First-principles data

According to r²SCAN+rVV10, a parallel bilayer of MoSe2 on WSe2 midway between AbA BcB and AbA CaC stacking (sites lettered from the bottom, anions in capitals, strained to a common lattice, in an applied vertical field D/ε0, positive upward, atoms held fixed) (remark: not checked against measurements) has an energy relative to AbA BcB stacking at -2 V/nm of 15.77 meV per unit cell, an energy relative to AbA BcB stacking at -1 V/nm of 15.51 meV per unit cell, an energy relative to AbA BcB stacking at -0.4 V/nm of 15.35 meV per unit cell, an energy relative to AbA BcB stacking at 0 V/nm of 15.25 meV per unit cell, an energy relative to AbA BcB stacking at 0.4 V/nm of 15.14 meV per unit cell and an energy relative to AbA BcB stacking at 1 V/nm of 14.97 meV per unit cell.
At the rev-vdW-DF2 level, bilayer WSe2 (0° twist, halfway between AbA BcB and AbA CaC) (sites lettered from the bottom, anions in capitals, in an applied vertical field D/ε0, positive upward, atoms held fixed) (remark: not checked against measurements) shows an energy relative to AbA BcB stacking at -2 V/nm of 16.93 meV per unit cell, an energy relative to AbA BcB stacking at -1 V/nm of 16.68 meV per unit cell, an energy relative to AbA BcB stacking at -0.4 V/nm of 16.51 meV per unit cell, an energy relative to AbA BcB stacking at 0 V/nm of 16.40 meV per unit cell, an energy relative to AbA BcB stacking at 0.4 V/nm of 16.29 meV per unit cell and an energy relative to AbA BcB stacking at 1 V/nm of 16.12 meV per unit cell.
According to LDA, a bilayer of WSSe (S-W-Se from the bottom) on WSSe (Se-W-S from the bottom) midway between AbA BcB and AbA CaC stacking (sites lettered from the bottom, anions in capitals, in an applied vertical field D/ε0, positive upward, atoms held fixed) (remark: not checked against measurements) has an energy relative to AbA BcB stacking at -2 V/nm of 20.14 meV per unit cell, an energy relative to AbA BcB stacking at -1 V/nm of 19.70 meV per unit cell, an energy relative to AbA BcB stacking at -0.4 V/nm of 19.43 meV per unit cell, an energy relative to AbA BcB stacking at 0 V/nm of 19.24 meV per unit cell, an energy relative to AbA BcB stacking at 0.4 V/nm of 19.05 meV per unit cell and an energy relative to AbA BcB stacking at 1 V/nm of 18.77 meV per unit cell.